Simulation summary

Q: What does rev-vdW-DF2 give for MoReTe4 (P-6m2) (under an applied pressure of 2 GPa)?
A: The near-Fermi-level density of states (DOS, window half-width ≈ 0.2 eV) is 0.646 states/eV per atom.

Task: estimate the rVV10 result for NbSn (Pm-3m).
Answer: near-Fermi-level density of states (DOS, window half-width ≈ 0.2 eV) 0.932 states/eV per atom, ⟨vF⟩ 4.392 10⁵ m/s and relative total energy (I4/mmm phase taken as zero) 175.5 meV atom⁻¹

Q: What does rVV10 give for ZrMo2Se4Te2 (Cm) (under biaxial strain of +3% in the (010) plane)?
A: The near-Fermi-level density of states (DOS, window half-width ≈ 0.2 eV) is 0.503 states/eV per atom, the energy relative to the unstrained structure is 10.71 meV atom⁻¹ and the mean in-plane stress σ∥ (positive = tensile) is 2.231 GPa.

Task: estimate the r²SCAN result for TaNbCN (R-3m) (+3.6% uniaxial strain along [0001], other dimensions held).
Answer: near-Fermi-level density of states (DOS, window half-width ≈ 0.2 eV) 0.269 states/eV per atom, energy relative to the unstrained structure 21.76 meV atom⁻¹ and axial stress under uniaxial loading (tensile positive) 17.36 GPa

Q: What does r²SCAN give for Hf2Sn2C3O (R-3m) (at 15 GPa)?
A: The near-Fermi-level density of states (DOS, window half-width ≈ 0.2 eV) is 0.294 states/eV per atom, the Hill shear modulus is 114.3 GPa, the Young's modulus E in the Hill approximation is 296.9 GPa, the elastic constant C11 is 482.0 GPa, the elastic constant C12 is 148.1 GPa and the elastic constant C13 is 139.7 GPa.

Task: estimate the GGA-PBEsol result for NiAgPt5 (R3m).
Answer: near-Fermi-level density of states (DOS, window half-width ≈ 0.2 eV) 1.477 states/eV per atom, spin polarization P close to the Fermi level -21.11 % and largest atomic spin magnetic moment 0.681 μB

Q: What does GGA-PBEsol give for A15 Ta3Au (uniaxial strain ε = -2.4% along [110])?
A: The near-Fermi-level density of states (DOS, window half-width ≈ 0.2 eV) is 1.409 states/eV per atom, the energy relative to the unstrained structure is 4.010 meV atom⁻¹ and the axial stress under uniaxial loading (tensile positive) is -3.791 GPa.

Q: What does GGA-PBEsol give for VFe5 (Cmmm) (remark: doubtful)?
A: The near-Fermi-level density of states (DOS, window half-width ≈ 0.2 eV) is 0.716 states/eV per atom, the spin polarization P close to the Fermi level is 12.86 % and the largest atomic spin magnetic moment is 2.148 μB.

Q: What does GGA-PBEsol give for PdPtZnTe6 (P312) (at the lattice parameters of PdPtNiTe6)?
A: The near-Fermi-level density of states (DOS, window half-width ≈ 0.2 eV) is 0.460 states/eV per atom.

Task: estimate the WC result for Ag6InGe (Fmmm).
Answer: near-Fermi-level density of states (DOS, window half-width ≈ 0.2 eV) 0.296 states/eV per atom

Q: What does HSE give for HoFe3B2 (P6/mmm) (remark: doubtful)?
A: The near-Fermi-level density of states (DOS, window half-width ≈ 0.2 eV) is 0.576 states/eV per atom.

Q: What does vdW-DF3-opt2 give for cubic perovskite BaNbO3?
A: The near-Fermi-level density of states (DOS, window half-width ≈ 0.2 eV) is 0.255 states/eV per atom.

Q: What does GGA-PBEsol give for Ti2Ir3CuSi4 (P-4m2)?
A: The near-Fermi-level density of states (DOS, window half-width ≈ 0.2 eV) is 0.674 states/eV per atom, the Hill shear modulus is 36.14 GPa, the Young's modulus E in the Hill approximation is 101.9 GPa, the elastic constant C11 is 195.7 GPa, the elastic constant C12 is 184.3 GPa and the elastic constant C13 is 155.3 GPa.

Q: What does LDA (VWN) give for RuZn7 (Fm-3m)?
A: The near-Fermi-level density of states (DOS, window half-width ≈ 0.2 eV) is 0.488 states/eV per atom.

Task: estimate the GGA-PBEsol result for CrTiSiC3 (P3m1) (on the lattice of WTiSiC3).
Answer: near-Fermi-level density of states (DOS, window half-width ≈ 0.2 eV) 0.410 states/eV per atom, spin polarization P close to the Fermi level 11.64 %, Hill shear modulus 42.35 GPa, Young's modulus E in the Hill approximation 115.7 GPa, elastic constant C11 286.0 GPa and elastic constant C12 98.08 GPa

Q: What does LDA give for SrTaNiAs2 (I-4m2)?
A: The near-Fermi-level density of states (DOS, window half-width ≈ 0.2 eV) is 0.856 states/eV per atom.

Task: estimate the LDA result for TiNbS (P4/nmm).
Answer: near-Fermi-level density of states (DOS, window half-width ≈ 0.2 eV) 0.614 states/eV per atom

Task: estimate the GGA-PBEsol result for TaTiAlMo5 (I4mm).
Answer: near-Fermi-level density of states (DOS, window half-width ≈ 0.2 eV) 0.879 states/eV per atom

Q: What does r²SCAN give for MgAu2Ga (P63/mmc) (+1.5% biaxial (11-20) strain at constant perpendicular cell length)?
A: The near-Fermi-level density of states (DOS, window half-width ≈ 0.2 eV) is 0.210 states/eV per atom, the energy relative to the unstrained structure is 5.486 meV atom⁻¹ and the mean in-plane stress σ∥ (positive = tensile) is 3.166 GPa.

Q: What does LDA give for PdCu2Te6 (P-31m) (under biaxial strain of +0.5% in the (0001) plane)?
A: The near-Fermi-level density of states (DOS, window half-width ≈ 0.2 eV) is 0.540 states/eV per atom.

Task: estimate the GGA-PBEsol result for CuPtAgAl (F-43m).
Answer: near-Fermi-level density of states (DOS, window half-width ≈ 0.2 eV) 0.321 states/eV per atom and ⟨vF⟩ 10.62 10⁵ m/s

Q: What does rSCAN give for ZnHgSSe (P2/m)?
A: The near-Fermi-level density of states (DOS, window half-width ≈ 0.2 eV) is 0.259 states/eV per atom.

Q: What does r²SCAN give for MnNi7 (I4/mmm) (at the lattice parameters of MnFe7)?
A: The near-Fermi-level density of states (DOS, window half-width ≈ 0.2 eV) is 1.220 states/eV per atom, the spin polarization P close to the Fermi level is -77.17 % and the largest atomic spin magnetic moment is 3.633 μB.

Q: What does rev-vdW-DF2 give for ZrV2Se4Te2 (P3m1)?
A: The near-Fermi-level density of states (DOS, window half-width ≈ 0.2 eV) is 0.623 states/eV per atom, the spin polarization P close to the Fermi level is 54.15 % and the largest atomic spin magnetic moment is 1.272 μB.

Q: What does OFR2 give for Fe3Si2 (R-3m) (-0.75% biaxial strain in the (0001) plane)?
A: The near-Fermi-level density of states (DOS, window half-width ≈ 0.2 eV) is 0.538 states/eV per atom, the spin polarization P close to the Fermi level is -69.09 %, the largest atomic spin magnetic moment is 1.700 μB, the energy relative to the unstrained structure is 2.389 meV atom⁻¹ and the mean in-plane stress σ∥ (positive = tensile) is -3.788 GPa.

Task: estimate the r²SCAN result for Pd6Co (C2/m) (at the lattice parameters of Pd6Pt).
Answer: near-Fermi-level density of states (DOS, window half-width ≈ 0.2 eV) 0.983 states/eV per atom, spin polarization P close to the Fermi level -59.13 % and largest atomic spin magnetic moment 2.388 μB

Q: What does HSE give for RuPt4NiSi4 (Amm2) (uniaxial strain ε = +0.5% along [100])?
A: The near-Fermi-level density of states (DOS, window half-width ≈ 0.2 eV) is 0.345 states/eV per atom.

Task: estimate the PBEsol+D3(BJ) result for AgCu2F4 (P-42m) (under an applied pressure of 1 GPa).
Answer: near-Fermi-level density of states (DOS, window half-width ≈ 0.2 eV) 0.651 states/eV per atom, spin polarization P close to the Fermi level -99.23 % and largest atomic spin magnetic moment 0.408 μB

Q: What does SCAN give for CaMgZnSi2 (I-4m2) (at the lattice parameters of CaAgZnSi2)?
A: The near-Fermi-level density of states (DOS, window half-width ≈ 0.2 eV) is 0.231 states/eV per atom.

Task: estimate the MS-PBEl result for full-Heusler MnCo2Si (under biaxial strain of +2% in the (111) plane).
Answer: near-Fermi-level density of states (DOS, window half-width ≈ 0.2 eV) 0.316 states/eV per atom, ⟨vF⟩ 4.954 10⁵ m/s, spin polarization P close to the Fermi level 99.90 % and largest atomic spin magnetic moment 3.080 μB
When unstrained MnCo2Si (L21, Fm-3m) is measured, the ordered moment is 3.6 μB (for Mn).

Task: estimate the r²SCAN result for PtFe2CoNi (P4mm).
Answer: near-Fermi-level density of states (DOS, window half-width ≈ 0.2 eV) 0.644 states/eV per atom, spin polarization P close to the Fermi level -52.70 % and largest atomic spin magnetic moment 3.192 μB

Task: estimate the PBEsol+SOC result for Sr2RhMnN (P4/mmm).
Answer: near-Fermi-level density of states (DOS, window half-width ≈ 0.2 eV) 0.732 states/eV per atom, largest atomic spin magnetic moment 3.965 μB and magnitude of the largest atomic orbital magnetic moment 0.015 μB